First-principles data

Formula; Symmetry; Case; Functional; Remark; Result
TaSi2; P6222; Rh migration by the vacancy mechanism, on Ta's site, paired with a vacancy of Ta; PBEsol on r2SCAN geometries; "not checked against measurements; an upper bound; a lower path may be missing; activation energies built on it missed their lab check"; "migration energy for three-dimensional diffusion 5.51 eV; highest saddle-point energy for solute jumps, relative to the most stable solute–vacancy pair 3.65 eV"
Al3Hf; I4/mmm; free-standing 1.11 nm thick (001) film, D022 structure, 5 atomic layers, both faces Al-terminated; RPBE on rescaled r2SCAN geometries; this method missed its lab check on elements' work functions; work function Φ 4.21 eV